Simulation summary

crystal & system & method & remark & clamped-ion permittivity ε$_∞$,a & high-frequency relative permittivity ε$_∞$ in the b direction & clamped-ion dielectric constant in the c direction \\
\hline
perovskite SrHfO3 with 2 Sn for Hf in 8 formula units & one quasi-random cell, stress-free, space group P21/m, pseudocubic axes a ≤ b ≤ c & DFT (PBEsol) & the same calculation in PBEsol on the r2SCAN+rVV10 structure missed its lab check & 4.37 & 4.41 & 4.41 \\
(Sc, F) co-substituted perovskite BaZrO$_3$ (1 Sc on Zr sites and 1 F on O sites per 8 formula units) & cell relaxed to zero stress, most favorable configuration found, in space group Pm, pseudocubic coordinate system with a ≤ b ≤ c & PBEsol on r2SCAN+rVV10 geometries & this method missed its lab check; its symmetry isn't settled & 4.85 & 4.86 & 4.76 \\
Hf-site-substituted SrHfO$_3$ in the perovskite structure (6 Sn per 8 f.u.) & single SQS cell, stress σ = 0, SG P$\bar{1}$, pseudocubic setting with a ≤ b ≤ c & DFT (PBEsol) & the same calculation in PBEsol on the r2SCAN+rVV10 structure missed its lab check & 4.39 & 4.42 & 4.39 \\
perovskite BaZrO3 with 1 In for Zr and 1 Nb for Zr in 8 formula units & lowest arrangement found, stress-free, space group P-1, pseudocubic axes a ≤ b ≤ c & DFT (LDA) & the same calculation in PBEsol on the r2SCAN+rVV10 structure missed its lab check; its symmetry isn't settled & 4.95 & 4.93 & 4.99 \\
a (001) superlattice of anatase TiO2 and SnO2 & 5 and 1 cation planes in turn, stress-free, space group I-4m2, the ideal anatase cell's axes a ≤ b & DFT (PBEsol) & the same calculation in PBEsol on the r2SCAN+rVV10 structure missed its lab check & 6.35 & 6.35 & 5.82 \\
perovskite SrHfO3 with 4 Sn for Hf in 8 formula units & one quasi-random cell, stress-free, space group P-1, pseudocubic axes a ≤ b ≤ c & DFT (PBEsol) & the same calculation in PBEsol on the r2SCAN+rVV10 structure missed its lab check & 4.35 & 4.38 & 4.38 \\
a (001) superlattice of anatase TiO2 and GeO2 & 5 and 1 cation planes in turn, stress-free, space group I-4m2, the ideal anatase cell's axes a ≤ b & PBEsol on r2SCAN+rVV10 geometries & this method missed its lab check & 6.36 & 6.36 & 5.96 \\
(La, Ga) co-substituted perovskite BaTiO$_3$ (2 La on Ba sites and 2 Ga on Ti sites per 8 formula units) & single SQS realization, lattice and atoms fully relaxed at zero pressure, Cm, axes a$_{pc}$ ≤ b$_{pc}$ ≤ c$_{pc}$ & DFT (LDA) & the same calculation in PBEsol on the r2SCAN+rVV10 structure missed its lab check & 6.07 & 5.99 & 5.99 \\
anatase-phase TiO$_2$ in which 2 Y and 1 W replace Ti atoms in a cell of 16 formula units & most stable of the configurations tested, unstressed, P1 space group, axes in the ideal anatase setting with a ≤ b & DFT (LDA) & the same calculation in PBEsol on the r2SCAN+rVV10 structure missed its lab check & 6.32 & 6.10 & 5.61 \\
rutile TiO2 with 1 Ga for Ti and 1 Cl for O in 16 formula units & lowest arrangement found, stress-free, space group Cm, the ideal rutile cell's axes a ≤ b & DFT (PBEsol) & the same calculation in PBEsol on the r2SCAN+rVV10 structure missed its lab check; the rutile cell can't hold a distortion that may lower it & 6.60 & 6.60 & 8.08 \\
perovskite (CaTiO$_3$)_8 cell with 1 O missing and Na occupying 2 of the Ca positions & lowest-energy config. found, stress = 0, SG P1, pseudocubic a ≤ b ≤ c & DFT (LDA) & the same calculation in PBEsol on the r2SCAN+rVV10 structure missed its lab check & 6.00 & 5.94 & 5.77 \\
anatase TiO2 with 1 Be for Ti and 2 Sb for Ti in 16 formula units & lowest arrangement found, stress-free, space group P1, the ideal anatase cell's axes a ≤ b & PBEsol on r2SCAN+rVV10 geometries & this method missed its lab check & 6.03 & 5.98 & 5.70 \\
Ti-doped rock-salt MgO (1 Ti replacing Mg, 1 Mg vacancy, 16 formula units) & lowest-energy configuration found, zero stress, space group I4/mmm, pseudocubic axes with a ≤ b ≤ c & DFT (PBEsol) & the same calculation in PBEsol on the r2SCAN+rVV10 structure missed its lab check & 3.47 & 3.47 & 3.42 \\
perovskite BaTiO$_3$ doped with Bi and K on the Ba site (1 and 1 per 8 formula units, respectively) & lowest-energy configuration found, zero stress, space group Cm, pseudocubic axes with a ≤ b ≤ c & DFT (PBEsol) & the same calculation in PBEsol on the r2SCAN+rVV10 structure missed its lab check; functionals give different space groups & 6.28 & 6.28 & 5.55 \\
(La, Al) co-substituted perovskite BaTiO$_3$ (4 La on Ba sites and 4 Al on Ti sites per 8 formula units) & Cc structure, single quasi-random supercell, no applied stress, pseudo-cubic axes a, b, c from shortest to longest & DFT (PBEsol) & the same calculation in PBEsol on the r2SCAN+rVV10 structure missed its lab check & 5.53 & 5.53 & 5.52 \\
(Nd, Al) co-substituted perovskite BaTiO$_3$ (1 Nd on Ba sites and 1 Al on Ti sites per 8 formula units) & single SQS cell, stress σ = 0, SG R3m, pseudocubic setting with a ≤ b ≤ c & PBEsol on r2SCAN+rVV10 geometries & this method missed its lab check & 5.99 & 5.99 & 5.99 \\
perovskite (BaZrO$_3$)_8 cell with 1 O missing and Zn occupying 1 of the Zr positions & lowest-energy configuration found, zero stress, space group Cm, pseudocubic axes with a ≤ b ≤ c & DFT (LDA) & the same calculation in PBEsol on the r2SCAN+rVV10 structure missed its lab check & 4.87 & 4.87 & 4.81 \\
superlattice built from repeated rutile TiO$_2$/ZrO$_2$ (101) bilayers & 2/2 cation-layer period, stress-free, P21/c symmetry, axes of the parent rutile cell & PBEsol on r2SCAN+rVV10 geometries & this method missed its lab check & 5.81 & 6.04 & 6.72 \\
perovskite BaZrO$_3$ supercell of 8 formula units with 1 Zr replaced by Ga and another 1 by Nb & lowest-energy configuration found, zero stress, space group C2/m, pseudocubic axes with a ≤ b ≤ c & DFT (PBEsol) & the same calculation in PBEsol on the r2SCAN+rVV10 structure missed its lab check & 5.03 & 5.03 & 5.01 \\
Sr$_4$Ti$_3$O$_{10}$ in the Ruddlesden-Popper structure with potassium on strontium sites and tantalum on titanium sites (2 K and 2 Ta in 2 formula units) & most stable configuration found, zero-stress relaxation, SG C2, axes a ≤ b as in the ideal Ruddlesden-Popper cell & PBEsol on r2SCAN+rVV10 geometries & this method missed its lab check; the Ruddlesden-Popper cell can't hold tilts that may lower it & 5.23 & 5.23 & 4.78 \\